- bare (111)-oriented aluminum surface, C atom (in C3H9Pt; bonded to 3 H and Pt; C-Pt 2.13 Å; one of 2 alike) of reacted Pt(MeCp)Me3 (split into C3H9Pt (on Al) and C6H7 (on Al)), at a coverage of 0.91/nm²: r2SCAN on r2SCAN+rVV10 geometries (remark: other products may be lower) Q_Bader of C (ground state) -0.18 e, Bader charge on C in the core-hole state, including the charge of the hole -1.11 e, gain in QTAIM electron population of the adsorbate due to the core hole (exaggerates the charge transfer) 0.59
- α-cristobalite SiO₂(101) slab with Si-H coverage of 4.9/nm², C atom (in C5H9O2; bonded to H and 2 C) of reacted acetylacetone (enol) (turned into C5H9O2 (with H from the slab, on Si)), at a coverage of 0.61/nm²: r2SCAN on r2SCAN+rVV10 geometries (remark: other products may be lower) Q_Bader of C (ground state) 0.15 e, Bader charge on C in the core-hole state, including the charge of the hole -1.20 e, gain in QTAIM electron population of the adsorbate due to the core hole (exaggerates the charge transfer) 0.07
- distorted, bare (100) slab of cubic TaN, C atom (bonded to 2 H, O and C; one of 4 alike) of intact adsorbed Si(OEt)4, at a coverage of 0.65/nm²: r2SCAN on r2SCAN+rVV10 geometries (remark: the thin slab distorts; the surface is metastable, as it has a lower form) Q_Bader of C (ground state) 0.53 e, range of initial-state C 1s core-level shifts among like atoms (max − min) 0.55 eV
- Ru(0001) surface with a monolayer of hydrogen adsorbed at fcc hollow sites, C atom (in C16H40N4Ta, which has no bond to the surface; bonded to N and 3 C) of reacted Ta(NtBu)(NEt2)3 (turned into C16H40N4Ta (with H from the slab, with no bond to the surface)), at a coverage of 0.63/nm²: r2SCAN on r2SCAN+rVV10 geometries (remark: other products may be lower; the hole is probably overscreened in this small cell; a charge-transfer final state, so the main line may lie higher) Bader charge on C in the core-hole state, including the charge of the hole -0.66 e, gain in QTAIM electron population of the adsorbate due to the core hole (exaggerates the charge transfer) 0.51